Computed values

When La2Hf2O5Se2 in I4/mmm is calculated with MACE-MPA-0 (machine-learned potential), the bulk modulus B is 99 GPa. When Hf₃Rh₂Cu in #123 is calculated with HSE06, the bulk modulus B is 165 GPa. When BaCo₂SbAs in #107 is calculated with PBEsol, the bulk modulus B is 74 GPa. We ran PBEsol on Ca₂PtSe in #166 and found that its bulk modulus B is 55 GPa. When TiMnCoGe in #216 is calculated with PBEsol, the bulk modulus B is 224 GPa. When Ir3PtSn8 in Pm-3m is calculated with HSE06, the bulk modulus B is 126 GPa. We ran PBEsol on HfAlSi in #189 and found that its bulk modulus B is 135 GPa. We ran PET-OMat-S (machine-learned potential) on AgZn2 in P-3m1 and found that its bulk modulus B is 76 GPa. When TiNb2N3 in P63mc is calculated with PBEsol, the bulk modulus B is 227 GPa. When Hf2CrIn in P4/mmm is calculated with PBEsol, the bulk modulus B is 129 GPa. We ran PBEsol on Cd₂Zn₃Al in #166 and found that its bulk modulus B is 68 GPa. When SrCu₂F₆ in #162 is calculated with PBEsol, the bulk modulus B is 72 GPa. We ran PBEsol on CuMgZnAlS₄ in #82 and found that its bulk modulus B is 77 GPa. We ran PET-OMAD-S (machine-learned potential) on Cu4HfTe4 in I-42m and found that its bulk modulus B is 57 GPa. We ran HSE06 on CaRuPtSi₂ in #119 and found that its bulk modulus B is 140 GPa. We ran MACE-MPA-0 (machine-learned potential) on Mg₂Cd₄SeSTe₄ in #8 and found that its bulk modulus B is 37 GPa. We ran PBEsol+D3(BJ)-ATM on K₂YScTe₄ in #10 and found that its bulk modulus B is 36 GPa. When NbIrZn in #63 is calculated with MACE-MPA-0 (machine-learned potential), the bulk modulus B is 181 GPa. We ran PBEsol on MgIrZn2 in I4/mmm and found that its bulk modulus B is 138 GPa. When Cd₂Zn₃S₃Te₂ in #160 is calculated with PET-MAD-S 1.6 (machine-learned potential), the bulk modulus B is 54 GPa. When ordered Sr₀.₂₅Ca₀.₇₅S in #65 is calculated with PBEsol, the bulk modulus B is 59 GPa. When Mg4HfSiO8 in F-43m is calculated with PET-OMat-S (machine-learned potential), the bulk modulus B is 149 GPa. When Cr₄Ga in #87 is calculated with MACE-MPA-0 (machine-learned potential), the bulk modulus B is 167 GPa. We ran PBEsol on ordered CdTe₀.₂₅Se₀.₇₅ in #215 and found that its bulk modulus B is 49 GPa. We ran PET-OMat-S (machine-learned potential) on MnCo₂Pb in #225 and found that its bulk modulus B is 138 GPa. When ZrRu4Al3 in P4/mmm is calculated with MACE-MPA-0 (machine-learned potential), the bulk modulus B is 190 GPa. When NiCuAl₂ in #156 is calculated with SevenNet-l3i5 (machine-learned potential), the bulk modulus B is 121 GPa. When YSn₃As₄ in #221 is calculated with LDA, the bulk modulus B is 79 GPa. When SrCoSi in #129 is calculated with PBEsol, the bulk modulus B is 41 GPa. When TaNbMo₂P₄ in #38 is calculated with PET-OMat-S (machine-learned potential), the bulk modulus B is 195 GPa. We ran SevenNet-l3i5 (machine-learned potential) on La2Y2Sn2O in I4/mmm and found that its bulk modulus B is 73 GPa. When Ta₂CuRuNi₂Ga₂ in #21 is calculated with HSE06, the bulk modulus B is 206 GPa.